Formula; System; Theory; Remark; Core-level Rh 3d5/2 binding energy (from the Fermi level, calibrated to one measured line) [eV]; Core-level Rh 3d5/2 binding-energy shift (relative to the substrate's own line) [eV]
clean Rh(111) surface; "surface Rh atom (bonded to H and 9 Rh, and to B of the adsorbate; 0.1 Å above the adsorbate-free surface's top heavy atom; one of 2 alike) beside reacted B2H6 (split into B2H5 (on Rh) and H (on Rh)), surface coverage 1.01 nm⁻²"; PBEsol ΔSCF on r2SCAN+rVV10 geometries; "its lab check passed, but had no case like this; other products may be lower"; 307.26; 0.04